formula  symmetry  system  functional  static relative permittivity supplied to AMSET  effective polar phonon energy [meV]
Ag2CdSiTe4  I-42m  temperature: 600, bands: hse06, carriers: electrons, doping: 19  phonons at Γ and the response to a field (r²SCAN+rVV10)  11.7  18
trigonal AlSi$_2$Te$_6$Tl$_3$  P-31c, No. 163  temperature: 600, bands: hse06, carriers: electrons, doping: 19  phonons at Γ and the response to a field (r²SCAN+rVV10)  19.0  13
Cu3Au3Ta2Te8  R3m  temperature: 600, bands: hse06, carriers: holes, doping: 19  phonons at Γ and the response to a field (r²SCAN+rVV10)  9.9  12
rhombohedral Ag$_2$HfO$_3$  R3c, No. 161  temperature: 900, bands: hse06, carriers: electrons, doping: 19  phonons at Γ and the response to a field (r²SCAN)  10.9  57
tetragonal triberyllium diphosphide  I-42d, No. 122  temperature: 300, bands: hse06, carriers: electrons, doping: 19  phonons at Γ and the response to a field (r²SCAN+rVV10)  15.2  65
hexagonal NaSe$_2$Ta  P6$_3$/mmc, No. 194  temperature: 300, bands: hse06, carriers: holes, doping: 19  phonons at Γ and the response to a field (r²SCAN)  12.7  28
Cs2PdI2Cl4  I4/mmm  -  phonons at Γ and the response to a field (r²SCAN+rVV10)  17.8  11
Ag3TaTe4  P-43m  temperature: 600, bands: hse06, carriers: electrons, doping: 19  phonons at Γ and the response to a field (r²SCAN+rVV10)  7.2  13
tetragonal Br$_5$Ca$_4$Sb  I4$_1$/amd, No. 141  temperature: 300, bands: hse06, carriers: holes, doping: 19  phonons at Γ and the response to a field (r²SCAN+rVV10)  8.9  25
sulvanite-type copper vanadium telluride  -  temperature: 600, bands: hse06, carriers: electrons, doping: 19  phonons at Γ and the response to a field (r²SCAN)  10.8  13
orthorhombic ordered SnSe$_{0.5}$S$_{0.5}$  Pmc2$_1$, No. 26  temperature: 900, bands: hse06, carriers: holes, doping: 19  phonons at Γ and the response to a field (r²SCAN+rVV10)  30.0  25
tetragonal AgCu$_2$TaTe$_4$  P-42m, No. 111  temperature: 600, bands: hse06, carriers: holes, doping: 19  phonons at Γ and the response to a field (r²SCAN+rVV10)  8.5  15
InO  I4/mmm  temperature: 900, bands: hse06, carriers: electrons, doping: 19  phonons at Γ and the response to a field (r²SCAN)  10.2  63
tetragonal As$_2$BaGe$_2$  P4$_2$mc, No. 105  temperature: 300, bands: hse06, carriers: holes, doping: 19  phonons at Γ and the response to a field (r²SCAN)  19.8  16
Cu2MgO4  I41/amd  -  phonons at Γ and the response to a field (r²SCAN+U)  9.2  53
rhombohedral CdGaInO$_6$Sn  R3, No. 146  temperature: 300, bands: hse06, carriers: electrons, doping: 19  phonons at Γ and the response to a field (r²SCAN)  13.9  65
wurtzite GaP  P63mc  temperature: 300, bands: hse06, carriers: holes, doping: 19  phonons at Γ and the response to a field (r²SCAN)  11.1  49
cubic AgCu$_3$O$_2$  I4$_1$32, No. 214  temperature: 600, bands: hse06, carriers: holes, doping: 19  phonons at Γ and the response to a field (r²SCAN+U)  7.6  31
monoclinic AsIn$_3$Se$_3$  Cm, No. 8  -  phonons at Γ and the response to a field (r²SCAN+rVV10)  13.3  14
Na2AuBi  Cmcm  temperature: 600, bands: hse06, carriers: electrons, doping: 19  phonons at Γ and the response to a field (r²SCAN+rVV10)  26.1  15
CdZnGe2As4  I-4  -  phonons at Γ and the response to a field (r²SCAN)  16.6  29
YScTe3Se  P-1  temperature: 600, bands: hse06, carriers: electrons, doping: 19  phonons at Γ and the response to a field (r²SCAN)  23.9  23
tetragonal Cu$_3$Ga$_3$Ge$_4$Hg$_2$Te$_{16}$  P-4, No. 81  -  phonons at Γ and the response to a field (r²SCAN)  15.1  12
tetragonal AgNTeTh  P4/nmm, No. 129  temperature: 600, bands: hse06, carriers: holes, doping: 19  phonons at Γ and the response to a field (r²SCAN)  25.0  33